With r²SCAN+rVV10, we obtain for monoclinic WHfTe4 (space group Cm) (lattice parameters set to WVTe4 values) a D(E) averaged from about 0.2 eV below to about 0.2 eV above EF of 0.547 states/eV per atom.

With r2SCAN meta-GGA, we obtain for trigonal BaYCu2Ga2 (space group P-3m1) (+2.4% strain along the [1-100] axis, no transverse cell relaxation) a D(E) averaged from about 0.2 eV below to about 0.2 eV above EF of 0.611 states/eV per atom, a strain energy of 3.920 meV/atom and a uniaxial stress σ (positive in tension) of 2.349 GPa.

With DFT-LDA, we obtain for HfZr2TiO8 (space group C222) (-1.5% biaxial strain in the (010) plane) a theoretical Eg (direct) of 3.196 eV.

Calculations on HgPtF6 (space group R-3) with AM05 yield a theoretical Eg (direct) of 1.646 eV.